Calculated properties

GGA-PBEsol run on ordered CdS0.2Se0.8(100) (I-4, tetragonal), 14.3 Å thin film finished: surface energy = 0.63 J/m²
r²SCAN run on Ga6LaCa2(10-10) (P6/mmm, hexagonal), 6.4 Å thin film finished: surface energy = 1.15 J/m²
EAM (force field) run on PdAu2 (R-3m), (11-20) surface, 5.7 Å film finished: surface energy = 1.29 J/m²
HSE run on TaNb2Mo3 (Amm2), (010) surface, 9.6 Å film (remark: doubtful: it includes the strain energy of another functional's geometry) finished: surface energy = 3.31 J/m²
r²SCAN+SOC run on SnRu6Hf5(001) (Immm, orthorhombic), 13.6 Å thin film (remark: doubtful: it includes the strain energy of another functional's geometry) finished: surface energy = 2.77 J/m²
BLYP run on MoSi2 (Pnma), (001) surface, 8.4 Å film (remark: doubtful: it includes the strain energy of another functional's geometry) finished: surface energy = 2.05 J/m²
PET-OMat-S (machine-learned potential) run on CoPt2Ni (I4/mmm), (100) surface, 9.4 Å film finished: surface energy = 2.12 J/m²
HSE run on Al4Ru5Nb(110) (P4/mmm, tetragonal), 8.6 Å thin film (remark: doubtful: it includes the strain energy of another functional's geometry) finished: surface energy = 2.58 J/m²
EAM (force field) run on Pd2Co3Fe(11-20) (P3m1, trigonal), 6.5 Å thin film finished: surface energy = 1.90 J/m²
EAM (force field) run on Au3Pd8(100) (C2/m, monoclinic), 8.5 Å thin film finished: surface energy = 1.58 J/m²
MS-PBEl run on In3GaP4 (I-42m), (100) surface, 11.5 Å film (remark: doubtful: it includes the strain energy of another functional's geometry) finished: surface energy = 0.90 J/m²
PET-MAD-S 1.6 (machine-learned potential) run on Al2PdPtLa(100) (P4/nmm, tetragonal), 6.5 Å thin film finished: surface energy = 1.36 J/m²
SevenNet-l3i5 (machine-learned potential) run on FeAsSe(010) (P2_1/c, monoclinic), 14.5 Å thin film finished: surface energy = 0.87 J/m²
r²SCAN run on Sc2SbTe(110) (P4/mmm, tetragonal), 5.8 Å thin film finished: surface energy = 0.43 J/m²
GGA-PBEsol run on NbTi2Ge6(001) (C222, orthorhombic), 20.2 Å thin film finished: surface energy = 1.80 J/m²
GGA-PBEsol run on β-PbO2(001), 6.8 Å thin film finished: surface energy = 1.19 J/m²